Calculated properties

r2SCAN+rVV10 run on BaPd2S4 (space group P21/m) finished: calculated band gap = 1.04 eV